DFT results

When an O atom (bonded to 3 In and 1 Ga; 3.91 Å from the defect) at an O vacancy (charge +2; the missing O was bonded to 4 In; nearest metals In at 2.3 Å, In at 2.3 Å, In at 2.5 Å, In at 3.0 Å and In at 3.2 Å) in amorphous ternary oxide containing indium and gallium in a mole ratio of 3 to 1 is calculated with r²SCAN (remark: not checked against measurements; a learned potential made the glass; includes a lasting rearrangement of the glass; without the cell's charged background, about 0.2 eV higher per unit of positive charge; with the core hole its sign may differ), the initial-state contribution to the O 1s binding energy shift from the average over O atoms in the defect-free film is 0.14 eV and the initial-state oxygen 1s core-electron binding energy minus that of the same atom without the defect is -0.15 eV.

We ran CCSD(T)//ωB97X-D3(BJ) on the gas-phase ion-pair formation e⁻ + Al(nBu)Cl2 → AlCl2⁻ + nBu⁺ (rearranged) + e⁻ (remark: not checked against measurements) and found that its 0 K thermochemical limit for the reaction is 8.22 eV.

When the etch step (*O)Si(OH)3 + H2O(g) → *OH + Si(OH)4(g) (H2O breaking the last Si-O back bond, with a neighbouring group of the surface as the proton's relay; once the site has reacted with 2 H2O) on amorphous SiO2 with a surface OH concentration of 4.1 × 10¹⁴ cm⁻² (four-coordinate Si site, Si-O = 1.62/1.63/1.63/1.63 Å in the initial state, 1.63 Å bond dissociates, 1.45 nm² periodic cell) is calculated with r2SCAN+rVV10 (remark: one patch of a glass that a learned potential made; one site of one small amorphous model; the surface is metastable, as it has a lower form), the highest occupied level of the slab relative to the vacuum level before reaction is -7.85 eV, the position of the slab's lowest empty level prior to reaction, with the vacuum level set to zero is -1.60 eV, the position of the slab's highest occupied electronic level after the step and loss of any gaseous product (vacuum level set to zero) is -7.96 eV and the slab LUMO energy vs. vacuum after reaction, with any gas-phase product removed is -1.71 eV.

We ran ωB97X-D3(BJ) on gaseous NEtMe (name: ethylmethylaminyl radical) and found that its lowest net charge of one CH3 group from Hirshfeld population analysis is 0.01 e, its most positive Hirshfeld fragment charge of any CH3 unit is 0.08 e, its Hirshfeld group charge of CH2 is 0.06 e, its Hirshfeld charge on N is -0.15 e, its lowest Hirshfeld spin population among the CH3 groups is 0.01 and its highest Hirshfeld spin population on one CH3 group is 0.12.

We ran GGA-PBEsol on polar orthorhombic Hf0.5Zr0.5O2 with Te substituting for 12.5% of the cations (no applied stress, one SQS realization with cell contents Hf14Zr14Te4O64) (remark: not checked against measurements) and found that its mean electronic dielectric constant is 5.67.

We ran r2SCAN on r2SCAN+rVV10 geometries on a freestanding Hf0.5Zr0.5O2 membrane with (111) faces and 10 cation layers, derived from the monoclinic P21/c polymorph (alternating Hf/Zr atomic layers, clean surfaces) (remark: not checked against measurements) and found that its γ_surf (mean of both faces) is 1.4 J m⁻², its relative energy ΔE referenced to monoclinic P21/c bulk is 215.3 meV per cation and its absolute vacuum-level difference between the two surfaces is 0.05 eV.

We ran PBE0-D3(BJ)//ωB97X-D3(BJ) on the product complex of the gas-phase silylation Ir(Me-amd)(CO)2 + SiH4 → Ir(SiH3)(CO)2 + HMe-amd (singlet; HMe-amd: N,N'-dimethylacetamidine, Me-amd: N,N'-dimethylacetamidinate) (remark: not checked against measurements) and found that its enthalpy relative to the separated reactants at 298 K is -69.5 kJ/mol.

We ran harmonic transition-state theory on RPBE//rev-vdW-DF2 on the reaction Sc(CH3CH(CH2)CH3)Cp2* + H* → ScCp2* + CH3CH(CH3)CH3* on Al/Sc-terminated Al3Sc(111) and found that its log10 kb (s⁻¹ per site, unit coverages) at 300 °C is -4.7.

We ran r2SCAN+rVV10 on polar orthorhombic (Pca21) HfO2 with In on 3.12% of the cation sites and Ta on 3.12% of the cation sites (stress-free, one quasi-random Hf30InTaO64 cell, uniform polarization reversal with the polar and spacer layers swapping roles) and found that its average displacement of the anions with respect to the cations is 0.571 Å and its effective charge per anion over the polarisation reversal path is -1.95 e.

We ran transition-state theory on r2SCAN+rVV10 on the reaction [C5H7O2]* + Hf(MeCp)2Me(OMe) → Me* + [C5H7O2]Hf(MeCp)2(OMe)* (Hf(MeCp)2Me(OMe) = methoxo(methyl)bis(methylcyclopentadienyl)hafnium) at a full inhibitor layer of acetylacetone (enol) (bound by Hacac + OH* → C5H7O2* + H2O; 3.3 per nm²) on amorphous HfO2 with 6.7×10¹⁴ OH/cm² (at a gas pressure of 10 Pa, in a 1.19 nm² simulation cell) (remark: not checked against measurements; a product has no bond to the surface, and might desorb; an unconfirmed saddle; one patch of a glass that a learned potential made; with estimated vibrations) and found that its log kb (base 10, backward reaction, s⁻¹) at 250 °C is -0.3.

We ran GGA-PBEsol on (B, Lu)-codoped AlN in the rocksalt structure (8.33% and 8.33% of cation sites, respectively) (no applied stress, one SQS realization with cell contents Al40B4Lu4N48) (remark: the same calculation in r2SCAN+rVV10 missed its lab check) and found that its energy relative to the wurtzite-type (B4) structure is 246.4 meV per formula unit.

When gaseous AlH(CH3)F (partial pressure 10 Pa in 100 Pa of N2) is calculated with unimolecular rate theory on CCSD(T)//PBE0-D3(BJ) (remark: the same calculation in ωB97M-V missed its lab check on main-group rates), the log k upper limit (base 10, k in s⁻¹) for total one-step unimolecular decomposition at 100 °C is -30.7, the log k upper limit (base 10, k in s⁻¹) for total one-step unimolecular decomposition at 200 °C is -20.9, the log k upper limit (base 10, k in s⁻¹) for total one-step unimolecular decomposition at 300 °C is -14.6, the log k upper limit (base 10, k in s⁻¹) for total one-step unimolecular decomposition at 400 °C is -10.1 and the lower bound on decomposition temperature T_dec, defined by a total one-step unimolecular rate of 0.01 s⁻¹ is 740 °C.

When the gas-phase reaction [InMe2(NH2)]2 → 2 InMe2(NH2) is calculated with r2SCAN-D4//PBE0-D3(BJ) (remark: not checked against measurements), the enthalpy of dissociation at 298 K is 206.4 kJ/mol.

We ran scalar-relativistic r2SCAN on the Sc + Pd system (two neutral atoms in free space) (spin-polarized (unrestricted), lowest state found) and found that its excess of α over β electrons at an interatomic distance of 0.6 Å is 3, its excess of α over β electrons at an interatomic distance of 0.7 Å is 1, its excess of α over β electrons at an interatomic distance of 0.8 Å is 1, its excess of α over β electrons at an interatomic distance of 0.9 Å is 1, its excess of α over β electrons at an interatomic distance of 1 Å is 1 and its excess of α over β electrons at an interatomic distance of 1.1 Å is 1.

We ran HSE06+D3(BJ)//r2SCAN+rVV10 on a single Mo adatom on bare Si0.5Ge0.5(100), with buckled dimers (p(2×2)) (no reaction with the surface) (remark: the same calculation in r2SCAN+rVV10 missed its lab check; may include a change of the surface itself; rests on an intact structure that is metastable against reacting with the surface; the program warned about an electronic state) and found that its Eb = E_slab + E_atom − E_slab+atom is 3.58 eV.

We ran r2SCAN+rVV10//rev-vdW-DF2 on cyclo-C(CC)CHCHCHCH adsorbed on Mo(110) (remark: the same calculation in rev-vdW-DF2 missed its lab check) and found that its ΔE_form (ref. CH4(g) and H2(g)) is 6.57 eV.

We ran PBEsol on r2SCAN geometries on an extra Co atom in amorphous GeSe2 (Fermi level at mid-gap) (remark: not checked against measurements; a learned potential made the glass; the guest binds to a flaw of the glass in some cells; this method may prefer other sites) and found that its minimum-energy charge state q is 0.00 e.

When a parallel bilayer of MoSi2N4 sliding from AbBcBbA BcCaCcB to AbBcBbA CaAbAaC stacking (sites lettered from the bottom, anions in capitals) is calculated with rev-vdW-DF2 (remark: the same calculation in r2SCAN+rVV10 missed its lab check; sensitive to the choice of valence shells), the shear domain wall width (Frenkel-Kontorova model) is 7.35 nm.

When an O atom (neighbours Zn at 1.90 Å (which has 5 O), In at 2.01 Å (4 O), In at 2.03 Å (5 O)) in underdense amorphous InGaZnO4 of density 4.75 g/cm³ (sample 2, generated by quenching, no defect introduced) is calculated with HSE06 ΔSCF on r2SCAN geometries (remark: not checked against measurements; a learned potential made the glass), the O 1s binding energy relative to the average for oxygen in the defect-free film is -0.65 eV.

When a Zn atom (with a share of the trapped electrons; neighbours O at 2.01, 2.04 and 2.08 Å; nearest metal Zn at 2.50 Å; 1.87 Å from the defect) at an O vacancy holding one H (charge -1; as H on metal; the missing O was bonded to 4 Zn; nearest metals Zn at 1.6 Å, Zn at 1.8 Å, Zn at 1.9 Å, Zn at 2.1 Å and Zn at 2.9 Å) in amorphous Ga-Zn oxide (Ga:Zn = 1:2) is calculated with LAK ΔSCF on r2SCAN geometries (remark: not checked against measurements; a learned potential made the glass; it may ionize in a larger cell; metals trap two of the electrons, and in HSE06 such forms are almost never as stable as charge +1; without the cell's charged background, about 0.2 eV higher per unit of positive charge), the Zn 2p binding energy relative to the average for zinc in the defect-free film is -0.30 eV.

We ran rev-vdW-DF2 on CH3CH2CH adsorbed on Si-terminated ZrSi2(021) (axes c < a < b) and found that its sum of net atomic Bader charges over the adsorbate is -1.05 e, its work-function difference between the surface with and without the adsorbate, one adsorbate per 0.92 nm² is -0.25 eV and its maximum harmonic vibrational wavenumber of the adsorbate is 3001 cm^-1.

When the Ru vacancy on hcp Ru(10-11) (ideal cut, lowest-energy termination) is calculated with RPBE (remark: not checked against measurements), the energy of formation, E_f, measured from the bulk is 1.14 eV.

We ran rev-vdW-DF2 on Rh(C2H4)2Cp adsorbed on Si-terminated MnP-type RhSi(011) (axes b < a < c) and found that its minimum adsorbate–surface Rh–Si distance is 3.00 Å, its longest Rh–C bond in the adsorbed species is 2.29 Å and its largest C-C bond length inside the adsorbate is 1.44 Å.

When an O atom (neighbours Ga at 1.81 Å (which has 4 O), Ga at 1.92 Å (5 O), In at 2.19 Å (6 O); 1.67 Å from the defect) at an O vacancy (charge +2; the missing O was bonded to 3 Ga; nearest metals Ga at 2.0 Å, Ga at 2.1 Å, Ga at 2.2 Å, Zn at 2.7 Å and Zn at 3.1 Å) in In-Ga-Zn oxide (amorphous, 1:2:1 metal atomic ratio) is calculated with LAK on r2SCAN geometries (remark: such values missed their lab check; a learned potential made the glass), the ¹⁷O NMR quadrupolar coupling parameter C_Q is 5.38 MHz and the quadrupole asymmetry parameter η is 0.26.

We ran scalar-relativistic CCSD(T) on the V + Kr system (two neutral atoms in free space) (collision treated classically, repulsive wall only, lowest state found, as a function of relative translational energy) (remark: not checked against measurements; less sure, as one determinant describes the pair poorly) and found that its transport cross section at 100 eV is 4.13 Å², its transport cross section at 300 eV is 2.47 Å² and its transport cross section at 1000 eV is 1.26 Å².

When the gas-phase reaction MoF3Cl2 → MoF2Cl2 + F is calculated with ωB97M(2)//PBE0-D3(BJ), the bond dissociation enthalpy, ΔH_298 is 364.1 kJ/mol.

When an O atom (bonded to 2 In and 1 Ga; 2.66 Å from the defect) at an O vacancy holding two H (charge 0; as two H on metals; the missing O was bonded to 2 In, 1 Ga and 1 Zn; nearest metals In at 1.6 Å, Ga at 1.8 Å, Zn at 2.7 Å, In at 3.3 Å and Ga at 3.8 Å) in In-Ga-Zn oxide (amorphous, 1:3:2 metal atomic ratio) is calculated with r²SCAN (remark: not checked against measurements; a learned potential made the glass; the structure isn't a minimum in HSE06; includes a lasting rearrangement of the glass; with the core hole its sign may differ), the initial-state contribution to the O 1s binding energy shift from the average over O atoms in the defect-free film is -0.01 eV and the initial-state oxygen 1s core-electron binding energy minus that of the same atom without the defect is -0.06 eV.

We ran r2SCAN molecular dynamics on one impact of a neutral 8 eV He atom on bare W(100) (incident along the normal, on a line that passes 1.63 Å from W at the top and 1.06 Å from W 1.5 Å below the top, slab at 0 K, depths below the host's highest atom, negative above it) (remark: one trajectory, not a mean) and found that its slab kinetic energy at 101.4 fs is 0.28 eV.

When the gas-phase dissociative ionization e⁻ + LiBr → Li⁺ + Br + 2 e⁻ is calculated with CCSD(T)//ωB97X-D3(BJ) (remark: not checked against measurements), the 0 K thermochemical limit for the reaction is 9.58 eV.

When interstitial C in Co (space group Fm-3m) (ferromagnetic, under 1 bar each of CH4 and H2, if no compound forms) is calculated with PBEsol on rescaled RPBE geometries (remark: the same calculation in RPBE missed its lab check on heats of solution), the common logarithm of the equilibrium C-to-host atom ratio in solid solution at 100 °C is -10.4 and the common logarithm of the equilibrium C-to-host atom ratio in solid solution at 400 °C is -3.4.

We ran CCSD(T)//ωB97X-D3(BJ) on the gas-phase DI channel e⁻ + InCl(OH) → 2e⁻ + In(OH)⁺ + Cl (remark: not checked against measurements) and found that its 0 K thermochemical limit for the reaction is 11.07 eV.

When the reaction MeSO3H → O3SMe* + H* (by O-H scission; MeSO3H = methanesulfonic acid) on amorphous Al2O3 with 7.2×10¹⁴ OH/cm² (A = 1.11 nm² per cell) is calculated with rev-vdW-DF2//r2SCAN+rVV10 (remark: not checked against measurements; one patch of a glass that a learned potential made; the slab has a lower form), the ΔEr for forming the adsorbed products from the non-interacting reactants is -1.49 eV.